First-principles data

α-quartz O2Si [P3_221], substitutional phosphorus impurity at the silicon site adjacent to a substitutional zirconium impurity at the silicon site, charge 0, spin 1/2, about C1 symmetry | hybrid DFT (HSE06) (remark: this charge is never the stable one) | net spin on all the O atoms: 0.42 electrons | net spin on all the P atoms: 0.55 electrons | net spin on all the Si atoms: 0.03 electrons | net spin on all the Zr atoms: 0.00 electrons
diamond-cubic Ge, monovacancy adjacent to fluorine in an interstitial position, at the measured lattice, charge -1, spin 1, about Cs symmetry, nucleus: Ge with 4 Ge at 2.45 Å, 2.45 Å from the atom with the most spin, mean of 2 alike | r2SCAN on HSE06 geometries (remark: the ground state is unsure; probably depends on the cell's size) | net spin on the atom (in its Voronoi cell): 0.046 electrons